First-principles data

Task: estimate the r2SCAN ΔSCF result for a Zn atom (neighbours O at 1.88, 1.92, 2.03 and 2.06 Å; nearest metal Zn at 2.82 Å; 2.57 Å from the defect) at interstitial H (charge +1; as a hydroxyl; nearest metals Zn at 2.3 Å, Zn at 2.4 Å, In at 2.5 Å, Zn at 2.5 Å and Zn at 2.6 Å) in amorphous indium-zinc oxide (1:2 In:Zn) (remark: not checked against measurements; a learned potential made the glass; without the cell's charged background, about 0.2 eV higher per unit of positive charge).
Answer: E_B(Zn 2p) − ⟨E_B(Zn 2p, defect-free film)⟩ 0.26 eV